Rh3Ga2Al2 in R-3m, No. 166, (0001) slab, 13.5 Å slab; GAM; electronic density of states near the Fermi level (within about 0.2 eV) 0.491 states/eV per atom
La5Ag4 in C2/m, No. 12, (010) slab, 8.0 Å slab; HSE03; electronic density of states near the Fermi level (within about 0.2 eV) 0.987 states/eV per atom
In2AlF6 in C2/m, No. 12, (010) slab, 10.8 Å slab; SG4; electronic density of states near the Fermi level (within about 0.2 eV) 0.058 states/eV per atom
RhCo2Al3 in P4/mmm, No. 123, (110) slab, 4.1 Å slab; HSEsol; electronic density of states near the Fermi level (within about 0.2 eV) 0.338 states/eV per atom; degree of spin polarisation around EF -11.66 %; largest atomic spin magnetic moment 1.726 Bohr magnetons
Bf-TiB, (100) slab, 9.8 Å slab; HSE; electronic density of states near the Fermi level (within about 0.2 eV) 0.311 states/eV per atom
BaMg2AuZn in I4mm, No. 107, (100) slab, 6.7 Å slab; optB88-vdW (remark: doubtful); electronic density of states near the Fermi level (within about 0.2 eV) 0.690 states/eV per atom
RhPt3Sb8 in R-3, (0001) surface, 3.7 Å film; SOGGA; electronic density of states near the Fermi level (within about 0.2 eV) 0.418 states/eV per atom
CaLa4Zn5 in P4/mmm, No. 123; r²SCAN+SOC; electronic density of states near the Fermi level (within about 0.2 eV) 0.870 states/eV per atom
ordered Ta1.5Nb0.5Mn, (110)-cut slab, approx. thickness: 9 Å, orientation: {110} (parent cubic basis); r²SCAN-L; electronic density of states near the Fermi level (within about 0.2 eV) 1.038 states/eV per atom
Ca4Mg in I4/m, No. 87; r²SCAN+rVV10; electronic density of states near the Fermi level (within about 0.2 eV) 1.076 states/eV per atom
NbCoGe in Pnma, No. 62, (001) slab, 3.5 Å slab; HSE; electronic density of states near the Fermi level (within about 0.2 eV) 0.616 states/eV per atom
MgZrPtAg in F-43m, No. 216, (110) slab, 9.3 Å slab; DFT-LDA; electronic density of states near the Fermi level (within about 0.2 eV) 0.648 states/eV per atom